Simulation summary

crystal; symmetry; method; remark; result
ordered In₀.₈₇₅Al₀.₁₂₅As; #216; derived from HSE06, and from the study of doping limits (r2SCAN+rVV10, against HSE06's band edges); -; energy difference between the n-type and p-type doping limits 2.10 eV
Y₃Ag₃Ga₈ intermetallic; #71; DFT-PBEsol; -; "modulus of rigidity (G) 53 GPa; E-modulus 132 GPa"
Sc₃Mg₃In₂ intermetallic; #160; r2SCAN+rVV10; 51% if the elements aren't told apart; area fraction of the dominant facet family in the Wulff shape 27 %
barium palladium antimonide (Ba₂Pd₉Sb₃); #15; DFT (r2SCAN); -; "density ρ 9.30 g/cm3; E_compound − E_competing phases 30 meV/atom; atomisation energy per atom 4.09 eV atom⁻¹; DOS at E_F 0.47 per eV per atom"